Simulation summary

## CV2(11-20) in P-3m1, no. 164, d_slab = 7.2 Å
DFT (PBEsol) results
WF: 3.79 eV

## CeNa2Se4Y in C2/m, no. 12
HSEsol results
maximum spin magnetic moment on a single atom: 0.988 Bohr magnetons

## ilmenite-type magnesium titanium trioxide
GW (G0W0 from PBE) results
calculated bandgap: 5.57 eV
experiment: band gap 3.7 eV (geikielite)

## wurtzite magnesium telluride(10-10), d_slab = 4.0 Å
WC results
remark: doubtful: it includes the strain energy of another functional's geometry
surface energy γ: 0.29 J/m2

## L10 FeNi(1 0 1) in P4/mmm, no. 123, d_slab = 10.1 Å
DFT (PBEsol) results
WF: 5.09 eV

## ordered NiGe0.5Si0.5(1 0 0) in P2_1, no. 4, d_slab = 14.0 Å
PET-OMat-S (machine-learned potential) results
surface energy γ: 0.54 J/m2

## wurtzite AlP in P63mc, (10-10) surface, 10.1 Å film
HSE06 hybrid DFT results
remark: doubtful: the step to a band edge, which was taken from another method's bands, may not hold here
calculated bandgap: 2.57 eV
experiment: bulk AlP (zincblende, F-43m): band gap 2.42 eV (300 K, indirect)

## scheelite-type barium tungsten oxide
DFT (PBE) results
mean atomic volume: 17.5 Å3/atom

## PdPtW(1 0 0) in Imm2, no. 44, d_slab = 5.5 Å
DFT (PBE) results
remark: doubtful: it includes the strain energy of another functional's geometry
surface energy γ: 2.13 J/m2

## Cs2MgAsI in Cc
DFT-LDA results
calculated bandgap: 1.05 eV

## dicopper sulfide (Cu2S), film, in (001) orientation,, slab thickness of about 8 Å
r2SCAN meta-GGA results
conduction band minimum below the vacuum level: 3.52 eV

## molybdenum (Mo), (1 1 1) surface, d_slab = 5.4 Å
SCAN results
electronic density of states near the Fermi level (within about 0.2 eV): 1.097 states/eV per atom